First-principles data

Al5P2As3 (space group R3m), Si substituting for Al (site 3 of 5), 1 in 15 / SevenNet-l3i5+D3(BJ) (machine-learned potential) / ΔE_sub: 1.03 eV
La-Al compound La3Al11 (space group No. 12), Zn_Al (12-fold site), 1 out of 22 / LDA (remark: doubtful: it includes the strain energy of another functional's geometry) / ΔE_sub: 0.12 eV
ordered W0.5Mo0.5O3 (space group No. 103), N_O (next to 1 W), 1 out of 24 / rSCAN (remark: doubtful: it includes the strain energy of another functional's geometry) / ΔE_sub: 4.99 eV
Ti-Nb-Al compound TiNbAl6 (space group No. 12), Ga_Al (next to 8 Al, 1 Nb and 3 Ti), 1 out of 18 / PBEsol / ΔE_sub: -0.01 eV
zinc indium gallium oxide (Zn3InGaO6) (space group No. 160), Mg_In, 1 out of 4 / PBE (remark: doubtful) / ΔE_sub: -0.43 eV
cadmium telluride (CdTe), Hg_Cd, 1 out of 16 / r2SCAN / ΔE_sub: 0.77 eV
6H-SiC (space group No. 186), B_C (site 1 of 3), 1 out of 24 / PBEsol / ΔE_sub: 2.03 eV
ordered CuIn0.5Al0.5O2 (space group No. 2), Zn_Al, 1 out of 4 / MACE-MPA-0+D3(BJ) (machine-learned potential) / ΔE_sub: 3.85 eV
GeTiO3, Li substituting for Ge in a sheet, 1 in 6 / SCAN (remark: doubtful: it includes the strain energy of another functional's geometry) / ΔE_sub: -1.09 eV
Lu-Ni-Bi compound LuNiBi (space group No. 119), Pb_Bi, 1-in-8 doping, with -1% equibiaxial strain parallel to (001) / PET-OMAD-S (machine-learned potential) / ΔE_sub: 0.43 eV
Ta2TiMoC2 (space group P3m1), Nb substituting for Ti, 1 in 4 / SevenNet-0 (machine-learned potential) / ΔE_sub: 0.43 eV
2H-MoTe2, Fe_Mo, 1-in-8 doping, with +2% equibiaxial strain parallel to (0001) / rev-vdW-DF2 / ΔE_sub: 1.47 eV
ordered PbS0.5Se0.5 (space group No. 166), Cl_S, 1 out of 7 / LDA / ΔE_sub: -0.26 eV
CdZn3SO3 (space group Pm), Sb substituting for Cd, under +1.5% of biaxial strain in the (001) plane (on the ordered crystal's own axes), 1 in 4 / r2SCAN+D4 (remark: doubtful: it includes the strain energy of another functional's geometry) / ΔE_sub: 1.68 eV
ordered MgTe0.25Se0.75 (space group No. 215), Cl_Se, 1 out of 12 / LDA / ΔE_sub: 0.55 eV
tantalum niobium nitride (Ta2NbN3) (space group No. 38), C_N (next to 2 Nb and 4 Ta), 1 out of 15 / r2SCAN / ΔE_sub: 1.84 eV
ordered Hf0.5Zr0.5 (space group No. 187), Sc_Zr, 1 out of 18 / PET-OMat-S (machine-learned potential) / ΔE_sub: -0.10 eV
indium gallium aluminum nitride (In2Ga3AlN6) (space group No. 8), Ge_In (site 2 of 2), 1 out of 6 / PBEsol / ΔE_sub: 0.26 eV
titanium rhenium silicide (TiReSi) (space group No. 157), vanadium replacing rhenium, 1 out of 9 / AM05 (remark: doubtful: it includes the strain energy of another functional's geometry) / ΔE_sub: 0.53 eV
LiInBr2I2 (space group No. 10), Zn_In, 1 out of 4 / PBE+D3(BJ) / ΔE_sub: 1.48 eV
Zr3Ti2Si3 (space group P63/mcm), Hf substituting for Zr, 1 in 12 / BLYP (remark: doubtful: it includes the strain energy of another functional's geometry) / ΔE_sub: 0.11 eV
TaSn3Se8, In substituting for Sn (site 1 of 2) in a sheet, 1 in 6 / PBEsol / ΔE_sub: -0.14 eV
ordered Cd0.75Hg0.25Te (space group No. 215), S_Te, 1 out of 16 / PBEsol / ΔE_sub: -0.21 eV
ZrSnS4 (space group P2/m), Te substituting for S (next to 1 Sn and 2 Zr), 1 in 16 / LDA (remark: doubtful: it includes the strain energy of another functional's geometry) / ΔE_sub: 0.99 eV
Be-Re-Ga compound Be4ReGa (space group No. 216), Zn_Ga, 1 out of 4 / PET-MAD-S 1.6 (machine-learned potential) / ΔE_sub: 0.64 eV
WGeSi (space group No. 107), Hf_W, 1 out of 9 / PBEsol / ΔE_sub: -0.50 eV
scandium aluminum arsenide (ScAlAs2) (space group No. 166), Ge_Al, 1 out of 7 / PBE / ΔE_sub: 0.91 eV
Sn2GeSi5 (space group R3m), B substituting for Si (site 5 of 5), 1 in 20 / PBE / ΔE_sub: 1.02 eV
Ga6P5As (space group No. 146), Pb_Ga (site 3 of 4), 1 out of 12 / PW91 (remark: doubtful: it includes the strain energy of another functional's geometry) / ΔE_sub: 2.04 eV
Ag-In-Sn compound Ag3In2Sn (space group No. 123), Cd_In, 1 out of 8 / PET-MAD-S 1.6 (machine-learned potential) / ΔE_sub: -0.09 eV
Ga5AlN5P (space group No. 146), Si_Ga (site 2 of 3), 1 out of 10 / PBEsol / ΔE_sub: 0.34 eV
ordered Ge0.4Si0.6 (space group No. 8), P_Si (site 4 of 6), 1 out of 18 / MACE-MPA-0 (machine-learned potential) / ΔE_sub: -0.09 eV